Calculated properties

the first transition state in the aqueous cleavage of the Si-N bond of SiF2-NH in the ring SiF2NH(SiH2NH)3 (a cluster model of silicon nitride) by water (helped by H3PO4), 3 further explicit waters, etchant at 1 mol/L, associative path; at this point: Si-O forms / ωB97M-V/SMD//B3LYP-D4 / Si-N Wiberg bond order (bond to the leaving group): 0.78 / intrinsic atomic orbital charge on the central Si: 1.89 e / intrinsic atomic orbital charge on the leaving N: -1.18 e / Si-O Wiberg bond order (forming bond): 0.19
second reaction intermediate for cleavage of the Si–N bond in Si(OH)3-NHSiH3 (silicon nitride cluster model) by OH⁻ in aqueous solution, 2 further explicit waters, etchant at 1 mol/L, associative path; at this point: adduct / ωB97M-V/SMD//B3LYP-D4 / Si-N Wiberg bond order (bond to the leaving group): 0.36 / intrinsic atomic orbital charge on the central Si: 1.85 e / intrinsic atomic orbital charge on the leaving N: -0.96 e
TS2 for Si–N bond cleavage of Si(NHSiH3)(NH2)2–NHSiH3 by HF/H3PO4 in water, a cluster model of Si₃N₄, 3 further explicit waters, etchant at 1 mol/L, its parts already together, associative path; at this point: Si-O forms / ωB97M-V/SMD//B3LYP-D4 / Si-N Wiberg bond order (bond to the leaving group): 0.73 / intrinsic atomic orbital charge on the central Si: 1.78 e / intrinsic atomic orbital charge on the leaving N: -1.17 e / Si-O Wiberg bond order (forming bond): 0.14
the third transition state in the aqueous cleavage of the Si-N bond of Si(OSiH3)2(NH2)-NHSiH3 (a cluster model of silicon oxynitride) by H3PO4 with H3O⁺, 3 further explicit waters, etchant at 1 mol/L, its parts already together, associative path; at this point: Si-N breaks / ωB97M-V/SMD//B3LYP-D4 / Si-N Wiberg bond order (bond to the leaving group): 0.14 / intrinsic atomic orbital charge on the central Si: 1.91 e / intrinsic atomic orbital charge on the leaving N: -0.98 e
transition state 1 of Si-N bond cleavage in Si(NH2)F2-N(SiH3)2, modelling silicon nitride, by HF with HCl in water, 3 further explicit waters, etchant at 1 mol/L, its parts already together, associative path; at this point: Si-F forms and H transfer / ωB97M-V/SMD//B3LYP-D4 / Si-N Wiberg bond order (bond to the leaving group): 0.84 / intrinsic atomic orbital charge on the central Si: 1.97 e / intrinsic atomic orbital charge on the leaving N: -1.34 e / Si-F Wiberg bond order (forming bond): 0.14
first transition state in the aqueous cleavage of the Si-N bond of SiF2-NH in the ring SiF2NH(SiH2NH)3 (a cluster model of silicon nitride) by HF2⁻, 3 further explicit waters, etchant at 1 mol/L, associative path; at this point: Si-F forms / ωB97M-V/SMD//B3LYP-D4 / Si-N Wiberg bond order (bond to the leaving group): 0.79 / intrinsic atomic orbital charge on the central Si: 1.91 e / intrinsic atomic orbital charge on the leaving N: -1.19 e / Si-F Wiberg bond order (forming bond): 0.16